Computed values

Na2HgTe2 in I4/mmm was studied in DFT (LDA), where its calculated minimum direct energy gap equals 1.071 eV. Within DFT-PBEsol, Y2Ti2GeSi in P4mm is found to have an electrical resistivity at 300 K of 67 μΩ-cm. Cd3Al2Te6 in R3, no. 146 (in the Zn3Al2Te6 lattice) was studied in DFT-PBEsol (remark: without LO-TO splitting), where its highest phonon wavenumber at q = 0 (without LO–TO splitting) equals 320 1/cm. ordered K0.5Rb0.5IO3 in Pm, no. 6 was studied in DFT-HSE06, where its minimum optical phonon frequency ω_min at the Γ point (imaginary modes negative) equals -48.29 1/cm.